Compound; System; Theory; Remark; Result
pair of neutral Zn and I atoms in vacuum; lowest-energy state found, zero impact parameter, as a function of c.m. collision energy; scalar-relativistic LDA; not checked against measurements; "closest-approach distance at 1 eV 1.908 Å; closest-approach distance at 3 eV 1.805 Å; closest-approach distance at 10 eV 1.612 Å; closest-approach distance at 30 eV 1.381 Å; closest-approach distance at 100 eV 1.110 Å; closest-approach distance at 300 eV 0.882 Å"
an isolated pair of neutral Ta and Re atoms; lowest electronic state found, head-on collision, by centre-of-mass energy; scalar-relativistic PBE0; "not checked against measurements; lacks spin-orbit coupling, which matters here"; "closest-approach distance at 1 eV 1.692 Å; closest-approach distance at 3 eV 1.648 Å; closest-approach distance at 10 eV 1.543 Å; closest-approach distance at 30 eV 1.393 Å; closest-approach distance at 100 eV 1.184 Å"
pair of neutral Au and Pb atoms in vacuum; lowest-energy state found, zero impact parameter, as a function of c.m. collision energy; scalar-relativistic r2SCAN; "not checked against measurements; lacks spin-orbit coupling, which matters here"; "closest-approach distance at 1 eV 2.036 Å; closest-approach distance at 3 eV 1.956 Å; closest-approach distance at 10 eV 1.796 Å; closest-approach distance at 30 eV 1.589 Å; closest-approach distance at 100 eV 1.321 Å"
pair of neutral Ti and Sb atoms in vacuum; lowest-energy state found, zero impact parameter, as a function of c.m. collision energy; scalar-relativistic CCSD(T); not checked against measurements; "closest-approach distance at 100 eV 1.132 Å; closest-approach distance at 300 eV 0.856 Å; closest-approach distance at 1000 eV 0.609 Å"